Q: What does r2SCAN+D3(BJ) give for a neutral Ga vacancy in wurtzite GaP (P63mc) (under -1.5% of biaxial strain in the (0001) plane, 36-atom cell, P-rich) (remark: doubtful: it includes the strain energy of another functional's geometry)?
A: The formation enthalpy is 3.84 eV.

Task: estimate the GGA-PBE result for a neutral Be monovacancy (site 2 of 3) in Be12Pt (I4/mmm, no. 139) (52-atom supercell, Pt-rich conditions).
Answer: formation enthalpy 0.15 eV

Task: estimate the MACE-MPA-0 (machine-learned potential) result for a neutral Y interstitial in beta-Y2Si2O7 (C2/m) (33-atom cell, from the pure elements).
Answer: formation enthalpy 3.40 eV

Task: estimate the PET-OMat-S (machine-learned potential) result for a neutral Si monovacancy (next to 4 Si) in GeSi3 (P-4m2, no. 115) (64-atom supercell, Si-rich conditions).
Answer: formation enthalpy 3.37 eV

Q: What does PET-OMat-S (machine-learned potential) give for a neutral S interstitial in NbPtSSe3 (P3m1) (24-atom cell, from the pure elements) (remark: doubtful: it includes the strain energy of another functional's geometry)?
A: The formation enthalpy is 1.86 eV.

Task: estimate the PET-OMAD-S (machine-learned potential) result for a neutral C monovacancy (site 3 of 3) in Si5C3Ge2 (Cm, no. 8) (supercell size: 30 atoms, reference: pure elements).
Answer: formation enthalpy -1.10 eV

Q: What does GGA-PBEsol give for a neutral Al monovacancy in zinc-blende AlP (F-43m, no. 216) (32-atom supercell, P-rich conditions)?
A: The formation enthalpy is 4.05 eV.

Q: What does GGA-PBEsol give for a neutral As monovacancy (site 2 of 4) in Ga2Al3As4Sb (Cm, no. 8) (supercell size: 30 atoms, reference: pure elements) (remark: doubtful: it includes the strain energy of another functional's geometry)?
A: The formation enthalpy is 3.87 eV.

Task: estimate the GGA-PBE result for a neutral Nb monovacancy in TaNbCN (P3m1, no. 156) (supercell size: 36 atoms, reference: pure elements) (remark: doubtful: it includes the strain energy of another functional's geometry).
Answer: formation enthalpy 3.18 eV

Task: estimate the GGA-PBEsol result for a neutral Mg monovacancy (site 2 of 4) in Mg6O5S (P2/m, no. 10) (supercell size: 24 atoms, reference: pure elements).
Answer: formation enthalpy 5.82 eV

Q: What does GGA-PBE give for a neutral interstitial Li atom in Ge3N4 (I-43d, no. 220) (supercell size: 28 atoms, reference: pure elements) (remark: doubtful: it includes the strain energy of another functional's geometry)?
A: The formation enthalpy is 2.63 eV.

Task: estimate the GGA-PBE result for a neutral S monovacancy (next to 3 Sn) in HfSn3S8 (R-3m, no. 166) (supercell size: 24 atoms, reference: pure elements).
Answer: formation enthalpy 0.95 eV

Q: What does revTPSS give for a neutral Sn vacancy (next to 1 Ge and 3 Sn) in SnGe3 (P3m1) (36-atom cell, Sn-rich) (remark: doubtful: it includes the strain energy of another functional's geometry)?
A: The formation enthalpy is -0.16 eV.

Q: What does SCAN give for a neutral Sb-on-Te antisite defect (next to 1 Bi and 2 Sb) in a sheet of BiSbSTe2 (supercell size: 20 atoms, reference: pure elements) (remark: doubtful: it includes the strain energy of another functional's geometry)?
A: The formation enthalpy is 1.21 eV.

Q: What does PBE+D3(BJ) give for a neutral K monovacancy (9-fold site) in K4ZnAs2 (R-3m, no. 166) (supercell size: 28 atoms, reference: pure elements) (remark: doubtful: it includes the strain energy of another functional's geometry)?
A: The formation enthalpy is 1.88 eV.

Task: estimate the MACE-MPA-0 (machine-learned potential) result for a neutral Na-on-Li antisite defect in LiNaAg2O2 (C2/c, no. 15) (supercell size: 24 atoms, reference: pure elements).
Answer: formation enthalpy 0.54 eV

Task: estimate the r²SCAN result for a neutral Si monovacancy in Pt3Pd3GeSi2 (P31m, no. 157) (supercell size: 27 atoms, reference: pure elements) (remark: doubtful: it includes the strain energy of another functional's geometry).
Answer: formation enthalpy 3.06 eV

Q: What does GFN1-xTB (tight binding) give for a neutral vacancy in Nb (supercell size: 32 atoms, reference: pure elements)?
A: The formation enthalpy is 0.59 eV.
Experiment gives Nb (bcc, Im-3m) a vacancy formation energy of 2.6 eV (positron annihilation).

Task: estimate the GGA-PBE result for a neutral Ga-on-P antisite defect in GaAlP2 (P-4m2, no. 115) (supercell size: 32 atoms, reference: pure elements).
Answer: formation enthalpy 3.19 eV

Task: estimate the r²SCAN result for a neutral interstitial H atom in Cu (supercell size: 27 atoms, reference: pure elements).
Answer: formation enthalpy 0.49 eV

Q: What does MACE-MPA-0 (machine-learned potential) give for a neutral Sb-on-P antisite in GaAlPSb (P3m1) (36-atom cell, from the pure elements)?
A: The formation enthalpy is 0.30 eV.

Task: estimate the GGA-PBEsol result for a neutral Se monovacancy in VSeO4 (P2_1/c, no. 14) (supercell size: 48 atoms, reference: pure elements).
Answer: formation enthalpy -0.70 eV

Q: What does LDA give for a neutral Co-on-Ge antisite defect in YCo2Ge2 (I4/mmm, no. 139) (supercell size: 25 atoms, reference: pure elements) (remark: doubtful: it includes the strain energy of another functional's geometry)?
A: The formation enthalpy is 1.91 eV.

Task: estimate the vdW-DF-cx result for a neutral interstitial H atom in 1T-TiTe2 (27-atom supercell, Te-rich conditions) (remark: doubtful: it includes the strain energy of another functional's geometry).
Answer: formation enthalpy 0.52 eV

Task: estimate the PBE+D3 result for a neutral Se-on-Ga antisite defect (next to 1 Ga and 3 Te) in a sheet of Ga2TeSe (supercell size: 64 atoms, reference: pure elements) (remark: doubtful: it includes the strain energy of another functional's geometry).
Answer: formation enthalpy 2.13 eV

Task: estimate the GGA-PBEsol result for a neutral native Sn interstitial in stannite-type Cu2CoSnS4 (supercell size: 32 atoms, reference: pure elements).
Answer: formation enthalpy 1.83 eV

Q: What does LDA give for a neutral Ti monovacancy (next to 1 C and 2 N) in Ti4CN (Cmmm, no. 65) (supercell size: 24 atoms, reference: pure elements)?
A: The formation enthalpy is 4.61 eV.

Task: estimate the AM05 result for a neutral Ba monovacancy in tetragonal perovskite BaTiO3 (supercell size: 30 atoms, reference: pure elements) (remark: doubtful: it includes the strain energy of another functional's geometry).
Answer: formation enthalpy 9.35 eV

Q: What does GGA-PBEsol give for a neutral Mo monovacancy in W2MoN3 (P-6m2, no. 187) (supercell size: 24 atoms, reference: pure elements) (remark: doubtful: it includes the strain energy of another functional's geometry)?
A: The formation enthalpy is -0.89 eV.

Q: What does LAK give for a neutral Al monovacancy (4-fold site) in LuAlO3 (Cm, no. 8) (supercell size: 30 atoms, reference: pure elements) (remark: doubtful: it includes the strain energy of another functional's geometry)?
A: The formation enthalpy is 12.31 eV.

Q: What does revTPSS give for a neutral interstitial H atom in Ga3V3N8 (Pm, no. 6) (supercell size: 28 atoms, reference: pure elements) (remark: doubtful: it includes the strain energy of another functional's geometry)?
A: The formation enthalpy is -0.60 eV.

Q: What does SevenNet-l3i5+D3(BJ) (machine-learned potential) give for a neutral Na monovacancy in NaCl (32-atom supercell, Cl-rich conditions)?
A: The formation enthalpy is 0.30 eV.